DFT results

With r2SCAN meta-GGA, we obtain for orthorhombic SrNi2Sn2 intermetallic in Fddd, No. 70 a strontium 4d density of states at the Fermi energy per eV per strontium atom of 0.45, a nickel 3d density of states at the Fermi energy per eV per nickel atom of 0.65, a tin 5s density of states at the Fermi energy per eV per tin atom of 0.051 and a tin 5p density of states at the Fermi energy per eV per tin atom of 0.48.
Calculations on cubic ScCo2 intermetallic in Fd-3m, No. 227 with r2SCAN meta-GGA yield a scandium 3d density of states at the Fermi energy per eV per scandium atom of 0.36 and a cobalt 3d density of states at the Fermi energy per eV per cobalt atom of 1.14.